[transition-state theory on optB88-vdW//r2SCAN+rVV10] methylated amorphous SiO₂ with 2.8 Si-CH₃/nm² and 1.4 OH/nm² (model of SiOCH), reaction O-H* + Ru(EtCp)2 → O-Ru(EtCp)* + EtCpH (Ru(EtCp)2 = bis(ethylcyclopentadienyl)ruthenium) at a full inhibitor layer of (dimethylamino)dimethyl(octyl)silane (bound by SiMe2(nOct)(NMe2) + H* → SiC10H23* + C2H7N; 0.7 per nm²), 1.45 nm² slab cell, gas phase at 10 Pa (remark: not checked against measurements; one patch of a glass that a learned potential made; the slab may have a lower form; with estimated vibrations): log10 of the net rate per site in s⁻¹, ignoring competing reactions (150 °C) = -20.4, log10 of the net rate per site in s⁻¹, ignoring competing reactions (250 °C) = -16.8, log10 of the net rate per site in s⁻¹, ignoring competing reactions (350 °C) = -13.4
[transition-state theory on rev-vdW-DF2//r2SCAN+rVV10] bare Cu(111), reaction HfCpCl3 → Hf(C5H5)Cl2* + Cl* (HfCpCl3 = trichloro(cyclopentadienyl)hafnium) at a full inhibitor layer of acetylacetone (enol) (bound by Hacac → C5H7O2* + ½ H2; 2.7 per nm²), less one molecule per cell,, 1.48 nm² cell, gas at 10 Pa (remark: not checked against measurements; the inhibitors move aside, over an unknown barrier; the product can fall back, so it assumes a further step that takes 1 s; with estimated vibrations): log10 of the net rate per site in s⁻¹, ignoring competing reactions (150 °C) = -6.0, log10 of the net rate per site in s⁻¹, ignoring competing reactions (250 °C) = -7.5, log10 of the net rate per site in s⁻¹, ignoring competing reactions (350 °C) = -8.5
[transition-state theory on rev-vdW-DF2//r2SCAN+rVV10] Mo(110) (clean surface), reaction C6H17N2Si* + H2O → SiMe2(NMe2)2 + OH* at a full inhibitor layer of bis(dimethylamino)dimethylsilane (bound by SiMe2(NMe2)2 → SiC6H17N2* + ½ H2; 2.0 per nm²), 1.54 nm² slab cell, gas phase at 10 Pa (remark: r2SCAN+rVV10 missed its lab check on layers' densities and losses; includes a rearrangement of the surface; other bonds change too; the loss may only thin the layer): log10 of the net rate per site in s⁻¹, ignoring competing reactions (150 °C) = -3.2, log10 of the net rate per site in s⁻¹, ignoring competing reactions (250 °C) = -2.5, log10 of the net rate per site in s⁻¹, ignoring competing reactions (350 °C) = -2.0, log10 of the net rate per site in s⁻¹, ignoring competing reactions (450 °C) = -1.6
[transition-state theory on optB88-vdW//r2SCAN+rVV10] Ru(0001) (clean surface), reaction HfCp(NMe2)3 → Hf(C5H5)(NMe2)2* + NMe2* (HfCp(NMe2)3 = (cyclopentadienyl)tris(dimethylamido)hafnium) at a full inhibitor layer of bis(dimethylamino)dimethylsilane (bound by SiMe2(NMe2)2 → SiC6H17N2* + ½ H2; 1.9 per nm²), 1.57 nm² slab cell, gas phase at 10 Pa (remark: not checked against measurements; a product has no bond to the surface, and might desorb; an unconfirmed saddle; the inhibitors move aside, over an unknown barrier; the product can fall back, so it assumes a further step that takes 1 s; with estimated vibrations): log10 of the net rate per site in s⁻¹, ignoring competing reactions (150 °C) = -31.0, log10 of the net rate per site in s⁻¹, ignoring competing reactions (250 °C) = -26.5, log10 of the net rate per site in s⁻¹, ignoring competing reactions (350 °C) = -25.0
[transition-state theory on rev-vdW-DF2//r2SCAN+rVV10] a-Al₂O₃ slab with 7.2 surface OH per nm², reaction O-H* + Mo(PhEt)2 → O-Mo(PhEt)(PhEt·H)* (Mo(PhEt)2 = bis(ethylbenzene)molybdenum) at a full inhibitor layer of bis(dimethylamino)dimethylsilane (bound by SiMe2(NMe2)2 + H* → SiC4H12N* + C2H7N; 1.8 per nm²), less one molecule per cell,, 1.11 nm² slab cell, gas phase at 10 Pa (remark: not checked against measurements; an unconfirmed saddle; crowded by its periodic images; one patch of a glass that a learned potential made; the product can fall back, so it assumes a further step that takes 1 s; the slab has a lower form; with estimated vibrations): log10 of the net rate per site in s⁻¹, ignoring competing reactions (150 °C) = -16.6, log10 of the net rate per site in s⁻¹, ignoring competing reactions (250 °C) = -16.5, log10 of the net rate per site in s⁻¹, ignoring competing reactions (350 °C) = -16.5
[transition-state theory on optB88-vdW//r2SCAN+rVV10] amorphous Si₃N₄ film surface with NH₂ and NH site densities of 4.3 and 4.3 nm⁻², respectively, reaction N-H* + MoCl5 → N-MoCl4* + HCl at a full inhibitor layer of acetylacetone (enol) (bound by Hacac + NH2* → C5H7O2* + NH3; 3.4 per nm²), less one molecule per cell,, 1.16 nm² slab cell, gas phase at 10 Pa (remark: not checked against measurements; from a constrained structure, not a true saddle; its edge-sharing tetrahedra may be unusually reactive; one patch of a glass that a learned potential made; the slab has a lower form; the true top may be higher; with estimated vibrations): log10 of the net rate per site in s⁻¹, ignoring competing reactions (250 °C) = -3.8, log10 of the net rate per site in s⁻¹, ignoring competing reactions (400 °C) = -3.2, log10 of the net rate per site in s⁻¹, ignoring competing reactions (550 °C) = -3.0
[transition-state theory on r2SCAN+rVV10] bare (100) face of TiN, reaction MoO2Br2 → MoO2Br* + Br* at a full inhibitor layer of bis(dimethylamino)dimethylsilane (bound by SiMe2(NMe2)2 → SiC4H12N* + C2H6N*; 1.1 per nm²), less one molecule per cell,, 1.78 nm² slab cell, gas phase at 10 Pa (remark: not checked against measurements; its electronic state is in doubt; the product can fall back, so it assumes a further step that takes 1 s; with estimated vibrations): log10 of the net rate per site in s⁻¹, ignoring competing reactions (250 °C) = -4.9, log10 of the net rate per site in s⁻¹, ignoring competing reactions (400 °C) = -3.6, log10 of the net rate per site in s⁻¹, ignoring competing reactions (550 °C) = -2.7
[transition-state theory on rev-vdW-DF2//r2SCAN+rVV10] amorphous TiO2 with 4.1 OH per nm², reaction C5H13O3Si* + H2O → C5H14O3Si + OH* at a full inhibitor layer of trimethoxy(propyl)silane (bound by Si(nPr)(OMe)3 + H* → SiC5H13O2* + CH4O; 2.0 per nm²), 1.46 nm² cell, gas at 10 Pa (remark: r2SCAN+rVV10 missed its lab check on layers' densities and losses; one patch of a glass that a learned potential made; the loss may only thin the layer; the reference surface relaxed to a lower form; with estimated vibrations): log10 of the net rate per site in s⁻¹, ignoring competing reactions (150 °C) = -6.5, log10 of the net rate per site in s⁻¹, ignoring competing reactions (250 °C) = -4.0, log10 of the net rate per site in s⁻¹, ignoring competing reactions (350 °C) = -2.8, log10 of the net rate per site in s⁻¹, ignoring competing reactions (450 °C) = -2.2
[transition-state theory on HSE06-D3(BJ)//r2SCAN+rVV10] Ge(100)-(2×1), with one H on each dimer atom, reaction Ge2H6 → GeH2(GeH3)* + H*, 1.28 nm² cell, gas at 10 Pa (remark: r2SCAN+rVV10 missed its lab check on sticking probabilities; with estimated vibrations): log10 of the net rate per site in s⁻¹, ignoring competing reactions (150 °C) = -16.4, log10 of the net rate per site in s⁻¹, ignoring competing reactions (250 °C) = -13.0, log10 of the net rate per site in s⁻¹, ignoring competing reactions (350 °C) = -10.7, log10 of the net rate per site in s⁻¹, ignoring competing reactions (450 °C) = -9.0
[transition-state theory on r2SCAN+rVV10] bare W(110), reaction HfCl4 → HfCl3* + Cl* at a full inhibitor layer of butanal (bound by butanal → C4H7O* + ½ H2; 4.0 per nm²), less one molecule per cell,, 1.48 nm² cell, gas at 10 Pa (remark: not checked against measurements; the product can fall back, so it assumes a further step that takes 1 s; with estimated vibrations): log10 of the net rate per site in s⁻¹, ignoring competing reactions (150 °C) = 3.6, log10 of the net rate per site in s⁻¹, ignoring competing reactions (250 °C) = 3.1, log10 of the net rate per site in s⁻¹, ignoring competing reactions (350 °C) = 2.7
[transition-state theory on optB88-vdW//r2SCAN+rVV10] amorphous InGaZnO4 with 6.9 OH per nm², reaction O-H* + HfCl4 → O-HfCl3* + HCl at a full inhibitor layer of aniline (bound by aniline + OH* → C6H6N* + H2O; 4.3 per nm²), less one molecule per cell,, 1.16 nm² cell, gas at 10 Pa (remark: not checked against measurements; from a constrained structure, not a true saddle; one patch of a glass that a learned potential made; the slab has a lower form; with estimated vibrations): log10 of the net rate per site in s⁻¹, ignoring competing reactions (150 °C) = 2.1, log10 of the net rate per site in s⁻¹, ignoring competing reactions (250 °C) = 2.0, log10 of the net rate per site in s⁻¹, ignoring competing reactions (350 °C) = 1.4
[transition-state theory on r2SCAN+rVV10] amorphous HfO2 with 6.7 OH per nm², reaction MoCl5 → MoCl4* + Cl* at a full inhibitor layer of aniline (bound by aniline + OH* → C6H6N* + H2O; 4.2 per nm²), 1.19 nm² cell, gas at 10 Pa (remark: not checked against measurements; a surface atom is drawn up, over an unknown barrier; an unconfirmed saddle; one patch of a glass that a learned potential made; the adsorbed precursor is ionized, so this holds only at about one per cell; the product can fall back, so it assumes a further step that takes 1 s; with estimated vibrations): log10 of the net rate per site in s⁻¹, ignoring competing reactions (250 °C) = -13.3, log10 of the net rate per site in s⁻¹, ignoring competing reactions (400 °C) = -13.4, log10 of the net rate per site in s⁻¹, ignoring competing reactions (550 °C) = -13.5